Calculated properties

* magnesium cluster containing 5 atoms, supported on molybdenum(110), most stable structure located, not reacted with the substrate: r2SCAN+rVV10 (remark: this method missed its lab check; a larger cell may hold a lower, longer shape) ΔE for detaching one adatom to infinite separation on the surface 0.21 eV
* Mn_6/β-Si3N4(0001) (bare surface), most stable structure located, not reacted with the substrate: r2SCAN+rVV10 (remark: this method missed its lab check; an atom lies within the surface; the program warned about an electronic state; the surface is metastable, as it has a lower form; the flat form isn't level) ΔE for detaching one adatom to infinite separation on the surface -1.63 eV
* Mg_4 cluster on the clean wurtzite ZnO(10-10) surface, most stable structure located, not reacted with the substrate: rev-vdW-DF2 (remark: the same calculation in r2SCAN+rVV10 missed its lab check; a larger cell may hold a lower, longer shape; rests on an intact structure that is metastable against reacting with the surface; the flat form isn't level) ΔE for detaching one adatom to infinite separation on the surface -0.61 eV
* 4-atom Ir cluster on TiN(111) terminated by a complete NH layer at the positions of the next N layer, most stable structure located, not reacted with the substrate: PBEsol (remark: the same calculation in r2SCAN+rVV10 missed its lab check; a much lower form counts as reacted only by a slightly stretched bond; rests on an intact structure that is metastable against reacting with the surface; an idealized termination) ΔE for detaching one adatom to infinite separation on the surface 1.46 eV